Simulation summary

Calculations on P63/mmc GaS(0001) on P42/nmc HfO2(101) with r2SCAN+rVV10 yield a work of separation of 0.486 J/m², a shortest distance across of 3.07 Å and an interface dipole of -0.681 eV.
With r2SCAN+rVV10, we obtain for Fm-3m Ar(110) on F-43m BeS(110) a work of separation of 0.0852 J/m², a shortest distance across of 3.47 Å and an interface dipole of -0.146 eV.
Calculations on P4/mmm FePt(101) on P42/mnm MgH2(101) with r2SCAN+rVV10 (remark: this method failed a lab check: work of separation) yield a work of separation of 2.08 J/m².
With r2SCAN+rVV10, we obtain for P-6m2 WC(11-20) on Pm-3m Ni3Ge(111) a work of separation of 4.21 J/m², a shortest distance across of 1.94 Å and a contact potential of -0.327 eV.
With r2SCAN+rVV10, we obtain for P63/mmc BaAgP(10-12) on F-43m ZrCoBi(110) a work of separation of 1.77 J/m², a shortest distance across of 2.25 Å and an interface dipole of -1.24 eV.
Calculations on Fm-3m KF(100) on Pm-3m K3OI(100), fit 2 with r2SCAN+rVV10 yield a work of separation of 0.285 J/m², a shortest distance across of 2.70 Å and an interface dipole of -0.269 eV.
With r2SCAN+rVV10, we obtain for Fm-3m LiI(111) on P63/mmc MoS2(0001) a work of separation of 0.303 J/m², a shortest distance across of 2.67 Å and an interface dipole of 0.123 eV.
Calculations on R-3m B6P(10-11) on Pna21 BiInO3(010) with r2SCAN+rVV10 yield a work of separation of 2.71 J/m², a shortest distance across of 1.44 Å and an interface dipole of 2.02 eV.